Computed values

crystal & symmetry & system & theory & remark & result \\
\hline
Cu3AgCd2Ge2S4Se4 & C2 & - & DFT-PBEsol & - & volume 21.7 Å³/atom \\
(10$\bar{1}$0) rhombohedral AgCrTe$_{2}$ surface & R$\bar{3}$m, no. 166 & 3.4 Å slab & MS1 & doubtful: it includes the strain energy of another functional's geometry & surface energy 0.53 J/m2 \\
hexagonal YZnGa & P6$_{3}$mc, no. 186 & Al dopant on a Zn site, site fraction 1/8 & r2SCAN+SOC & - & density of states within about 0.4 eV of the Fermi level 0.295 states/eV per atom \\
(110) tetragonal ordered Ba$_{0.25}$Sr$_{0.75}$S surface & P4/mmm, no. 123 & 15.2 Å slab & DFT-PBEsol & - & calculated smallest direct gap 2.105 eV \\
Zr2Ta2MoC5 & Imm2 & (010) surface, 4.5 Å film & DFT (r2SCAN) & doubtful & density of states within about 0.2 eV of the Fermi level 0.307 states/eV per atom \\
trigonal CaLaAl$_{2}$Si$_{2}$ & P$\bar{3}$m1, no. 164 & - & LAK & - & density of states within about 0.4 eV of the Fermi level 0.381 states/eV per atom \\
monoclinic HfTi$_{2}$VSe$_{8}$ & P2/m, no. 10 & - & DFT-PBEsol & - & density of states within about 0.4 eV of the Fermi level 0.428 states/eV per atom; spin polarisation near the Fermi level 50.57 %; largest spin moment on one atom 1.541 μB \\
triclinic In$_{5}$GaSe$_{3}$S$_{3}$ & P1, no. 1 & neutral Se antisite on the S site (site 3 of 3), 36 atoms per supercell, pure elements as reference & HSE06+D3(BJ) & doubtful: it includes the strain energy of another functional's geometry & formation energy 0.14 eV \\